AuGeAs in Cc; r2SCAN with spin-orbit coupling; spin splitting at the conduction edge in r2SCAN: 91 meV; share of the valence edge's spins on one axis in r2SCAN: 72 %; spin splitting at the valence edge in r2SCAN: 95 meV; Rashba coefficient of the valence edge in r2SCAN: 1.71 eV Å; valley splitting of the valence edge in r2SCAN: 0.000 meV
PtGeSe in Pca2$_{1}$; r2SCAN with spin-orbit coupling; spin splitting at the conduction edge in r2SCAN: 76 meV; spin splitting at the valence edge in r2SCAN: 57 meV; valley splitting of the valence edge in r2SCAN: 0.000 meV
AuSiAs in Cc; r2SCAN with spin-orbit coupling; spin splitting at the conduction edge in r2SCAN: 71 meV; share of the valence edge's spins on one axis in r2SCAN: 63 %; spin splitting at the valence edge in r2SCAN: 40 meV; Rashba coefficient of the valence edge in r2SCAN: 0.90 eV Å; valley splitting of the valence edge in r2SCAN: 0.000 meV
potassium mercury fluoride KHgF$_{3}$ in R3c; r2SCAN with spin-orbit coupling; spin splitting at the conduction edge in r2SCAN: 0.000 meV; spin splitting at the valence edge in r2SCAN: 5 meV; Rashba coefficient of the conduction edge in r2SCAN: 0.00 eV Å; Rashba coefficient of the valence edge in r2SCAN: 0.11 eV Å; valley splitting of the valence edge in r2SCAN: 0.000 meV
potassium sodium antimonide KNa$_{2}$Sb in Fm$\bar{3}$m; r2SCAN with spin-orbit coupling; spin splitting at the conduction edge in r2SCAN: 0.000 meV; spin splitting at the valence edge in r2SCAN: 0.000 meV; split-off energy of the valence edge in r2SCAN: 0.537 eV; linear coefficient of the conduction edge's spin splitting in r2SCAN: 0.00 eV Å; linear coefficient of the valence edge's spin splitting in r2SCAN: 0.00 eV Å